Compound & Space group & Method & Result \\
\hline
lanthanum palladium silicide La₂Pd₃Si & Fmmm, no. 69 & r2SCAN meta-GGA & bare intraband plasma frequency ħω_p 2.68 eV; smallest eigenvalue of the unscreened plasma frequency tensor 1.94 eV; lowest plasmon energy ħω_pl 11.21 eV; −ε′/ε″ (633 nm) 0.34; solar absorptivity of the opaque material 43 %; visible light transmittance of a 10 nm film 37 % \\
Ti5NiPd4 & P4/mmm & r2SCAN meta-GGA & bare intraband plasma frequency ħω_p 4.34 eV; smallest eigenvalue of the unscreened plasma frequency tensor 4.11 eV; lowest plasmon energy ħω_pl 11.58 eV; −ε′/ε″ (633 nm) 0.25; solar absorptivity of the opaque material 38 %; visible light transmittance of a 10 nm film 31 % \\
Ca4PdAu3 & Pmm2 & r2SCAN meta-GGA & bare intraband plasma frequency ħω_p 4.05 eV; smallest eigenvalue of the unscreened plasma frequency tensor 3.30 eV; lowest plasmon energy ħω_pl 8.34 eV; −ε′/ε″ (633 nm) 0.36; solar absorptivity of the opaque material 42 %; visible light transmittance of a 10 nm film 40 % \\
copper gallium silicide Cu₆GaSi & P-6m2, no. 187 & r2SCAN meta-GGA & bare intraband plasma frequency ħω_p 7.39 eV; smallest eigenvalue of the unscreened plasma frequency tensor 7.03 eV; −ε′/ε″ (633 nm) 1.4; solar absorptivity of the opaque material 26 %; visible light transmittance of a 10 nm film 40 %; average interband ε₂ between 800 and 2500 nm 30 \\
barium palladium indium oxide Ba₂PdInO₆ & Fm-3m, no. 225 & r2SCAN meta-GGA & bare intraband plasma frequency ħω_p 1.33 eV; lowest plasmon energy ħω_pl 23.60 eV; solar absorptivity of the opaque material 75 %; visible light transmittance of a 10 nm film 55 %; average interband ε₂ between 800 and 2500 nm 1.9 \\
nickel palladium selenide NiPdSe₃ & P2₁/m, no. 11 & r2SCAN meta-GGA & bare intraband plasma frequency ħω_p 1.88 eV; smallest eigenvalue of the unscreened plasma frequency tensor 1.67 eV; lowest plasmon energy ħω_pl 19.56 eV; solar absorptivity of the opaque material 49 %; visible light transmittance of a 10 nm film 29 %; hyperbolic bandwidth 0.00 eV \\
Sc₂AgIn intermetallic & P4/mmm, no. 123 & r2SCAN meta-GGA & bare intraband plasma frequency ħω_p 4.02 eV; smallest eigenvalue of the unscreened plasma frequency tensor 3.94 eV; lowest plasmon energy ħω_pl 11.99 eV; solar absorptivity of the opaque material 50 %; visible light transmittance of a 10 nm film 34 %; hyperbolic bandwidth 0.00 eV \\
LaIrSiP & P4/nmm, no. 129 & r2SCAN meta-GGA & bare intraband plasma frequency ħω_p 3.33 eV; lowest plasmon energy ħω_pl 16.38 eV; solar absorptivity of the opaque material 61 %; visible light transmittance of a 10 nm film 33 %; hyperbolic bandwidth 0.00 eV; average interband ε₂ between 800 and 2500 nm 5.3 \\
calcium yttrium rhodium germanide CaYRh₄Ge₄ & P4/mmm, no. 123 & r2SCAN meta-GGA & bare intraband plasma frequency ħω_p 4.00 eV; smallest eigenvalue of the unscreened plasma frequency tensor 3.54 eV; lowest plasmon energy ħω_pl 14.84 eV; −ε′/ε″ (633 nm) 0.07; solar absorptivity of the opaque material 45 %; visible light transmittance of a 10 nm film 33 % \\
Rh₆PtCu intermetallic & C2/m, no. 12 & r2SCAN meta-GGA & bare intraband plasma frequency ħω_p 4.21 eV; smallest eigenvalue of the unscreened plasma frequency tensor 3.80 eV; lowest plasmon energy ħω_pl 8.75 eV; −ε′/ε″ (633 nm) 1.1; solar absorptivity of the opaque material 18 %; visible light transmittance of a 10 nm film 11 % \\
Sc2Ni6Ga & C2/m & r2SCAN meta-GGA & bare intraband plasma frequency ħω_p 3.10 eV; smallest eigenvalue of the unscreened plasma frequency tensor 2.70 eV; lowest plasmon energy ħω_pl 13.12 eV; −ε′/ε″ (633 nm) 0.24; solar absorptivity of the opaque material 37 %; visible light transmittance of a 10 nm film 23 % \\
Pt2PdAl & P4/mbm & r2SCAN meta-GGA & bare intraband plasma frequency ħω_p 4.25 eV; smallest eigenvalue of the unscreened plasma frequency tensor 4.06 eV; lowest plasmon energy ħω_pl 19.23 eV; solar absorptivity of the opaque material 40 %; visible light transmittance of a 10 nm film 19 %; hyperbolic bandwidth 0.00 eV \\
La₃Ni₂In₄ intermetallic & C2/m, no. 12 & r2SCAN meta-GGA & bare intraband plasma frequency ħω_p 2.38 eV; smallest eigenvalue of the unscreened plasma frequency tensor 1.63 eV; lowest plasmon energy ħω_pl 12.01 eV; solar absorptivity of the opaque material 44 %; visible light transmittance of a 10 nm film 21 %; hyperbolic bandwidth 0.00 eV \\
Ca2Rh5ZnP2 & P4/mbm & r2SCAN meta-GGA & bare intraband plasma frequency ħω_p 2.97 eV; smallest eigenvalue of the unscreened plasma frequency tensor 1.84 eV; lowest plasmon energy ħω_pl 18.04 eV; solar absorptivity of the opaque material 45 %; visible light transmittance of a 10 nm film 27 %; hyperbolic bandwidth 0.00 eV \\
Pd4Cu5 & I4/mmm & r2SCAN meta-GGA & bare intraband plasma frequency ħω_p 6.02 eV; smallest eigenvalue of the unscreened plasma frequency tensor 5.88 eV; −ε′/ε″ (633 nm) 0.66; solar absorptivity of the opaque material 33 %; visible light transmittance of a 10 nm film 30 %; hyperbolic bandwidth 0.00 eV \\
La₃Au₈Sn₃ intermetallic & Immm, no. 71 & r2SCAN meta-GGA & bare intraband plasma frequency ħω_p 3.26 eV; smallest eigenvalue of the unscreened plasma frequency tensor 2.91 eV; lowest plasmon energy ħω_pl 11.39 eV; −ε′/ε″ (633 nm) 0.64; solar absorptivity of the opaque material 35 %; visible light transmittance of a 10 nm film 27 % \\
Pd₂AgGa₈ intermetallic & C2/m, no. 12 & r2SCAN meta-GGA & bare intraband plasma frequency ħω_p 5.30 eV; smallest eigenvalue of the unscreened plasma frequency tensor 4.56 eV; lowest plasmon energy ħω_pl 13.60 eV; −ε′/ε″ (633 nm) 0.58; solar absorptivity of the opaque material 26 %; visible light transmittance of a 10 nm film 14 % \\
yttrium manganese aluminum carbide YMn₂Al₂C & P4/mmm, no. 123 & r2SCAN meta-GGA & bare intraband plasma frequency ħω_p 2.81 eV; smallest eigenvalue of the unscreened plasma frequency tensor 2.69 eV; lowest plasmon energy ħω_pl 15.56 eV; −ε′/ε″ (633 nm) 0.10; solar absorptivity of the opaque material 46 %; visible light transmittance of a 10 nm film 29 % \\
strontium copper gold phosphide SrCuAuP & P4/nmm, no. 129 & r2SCAN meta-GGA & bare intraband plasma frequency ħω_p 4.49 eV; smallest eigenvalue of the unscreened plasma frequency tensor 1.58 eV; lowest plasmon energy ħω_pl 6.99 eV; −ε′/ε″ (633 nm) 0.14; solar absorptivity of the opaque material 48 %; visible light transmittance of a 10 nm film 52 % \\
Mo₃Ni₂Pt₄ intermetallic & C2/m, no. 12 & r2SCAN meta-GGA & bare intraband plasma frequency ħω_p 3.21 eV; smallest eigenvalue of the unscreened plasma frequency tensor 3.06 eV; solar absorptivity of the opaque material 34 %; visible light transmittance of a 10 nm film 9 %; hyperbolic bandwidth 0.00 eV; average interband ε₂ between 800 and 2500 nm 62 \\
Ca₃Cu₆Ga₅ intermetallic & Immm, no. 71 & r2SCAN meta-GGA & bare intraband plasma frequency ħω_p 4.48 eV; smallest eigenvalue of the unscreened plasma frequency tensor 4.22 eV; lowest plasmon energy ħω_pl 13.35 eV; −ε′/ε″ (633 nm) 0.65; solar absorptivity of the opaque material 31 %; visible light transmittance of a 10 nm film 30 % \\
Cu₂Au₄Zn intermetallic & I4/mmm, no. 139 & r2SCAN meta-GGA & bare intraband plasma frequency ħω_p 6.77 eV; smallest eigenvalue of the unscreened plasma frequency tensor 6.00 eV; −ε′/ε″ (633 nm) 1.5; solar absorptivity of the opaque material 22 %; visible light transmittance of a 10 nm film 37 %; hyperbolic bandwidth 0.00 eV \\
strontium platinum arsenide Sr₂PtAs₃ & Fmmm, no. 69 & r²SCAN+rVV10 & bare intraband plasma frequency ħω_p 3.13 eV; smallest eigenvalue of the unscreened plasma frequency tensor 1.41 eV; lowest plasmon energy ħω_pl 13.43 eV; solar absorptivity of the opaque material 58 %; visible light transmittance of a 10 nm film 28 %; hyperbolic bandwidth 0.00 eV \\
BaCaGa & C2/m & r2SCAN meta-GGA & bare intraband plasma frequency ħω_p 3.17 eV; smallest eigenvalue of the unscreened plasma frequency tensor 2.78 eV; lowest plasmon energy ħω_pl 9.22 eV; −ε′/ε″ (633 nm) 0.49; solar absorptivity of the opaque material 42 %; visible light transmittance of a 10 nm film 42 % \\